{"compound": "CdMg₁₅O₁₆", "space_group": "Cmmm", "method": "HSE06", "net magnetic moment μ [μ_B/atom]": 0.00}
{"compound": "AlMg₂NaTe₄", "space_group": "I4̄2m", "method": "r2SCAN+rVV10", "formation energy from the elements [eV per atom]": -0.90}
{"compound": "BiKMg₂Te", "space_group": "Pnnm", "method": "HSE06+D3", "formation energy from the elements [eV per atom]": -0.76}
{"compound": "AlBi₃Ti₅", "space_group": "P6₃/mcm", "method": "r2SCAN", "bulk modulus B [GPa]": 106}
{"compound": "Ba₄F₄LiNa₃Te₄", "space_group": "P4̄2m", "system": "(201)-oriented surface", "method": "r2SCAN+rVV10", "γ_surf [J/m²]": 0.66}
{"compound": "Lu15W8TcO48", "space_group": "P2", "method": "r2SCAN", "cell volume per atom [A^3/atom]": 11.8}
{"compound": "Hf₈N", "space_group": "P2/m", "method": "r2SCAN", "volumetric mass density [g cm⁻³]": 13.18, "energy above the convex hull of competing phases [meV/atom]": 12, "cohesive energy per atom [eV per atom]": 6.65, "DOS(E_F) [per eV per atom]": 0.50}
{"compound": "B₃FN₂O", "space_group": "P2₁/c", "method": "HSE06", "calculated band gap [eV]": 6.37}
{"compound": "Ge₁₅IrO₄₈PSn₇", "space_group": "P1", "method": "r2SCANh", "calculated band gap [eV]": 1.81}
{"compound": "rock salt lithium bromide", "space_group": "Fm3̄m", "method": "r2SCAN+rVV10", "net magnetic moment μ [μ_B/atom]": 0.00}
{"compound": "pyrite-type iridium ditelluride", "system": "(100)-oriented surface", "method": "learned potential, on a structure that it relaxed and DFT didn't", "CO adsorption energy from a machine learning potential (structure relaxed with that potential, not DFT) [eV]": -1.20}
{"compound": "Cr₈P₈RbSr₅", "space_group": "P4/mmm", "method": "r2SCAN+rVV10", "highest magnetic moment on any atom [μ_B]": 2.84, "magnetic polarization J [T]": 0.00, "magnitude of the spin polarization at the Fermi level [%]": 0.00, "energy gain of the FM state over the most stable alternative spin configuration [meV per magnetic atom]": -183}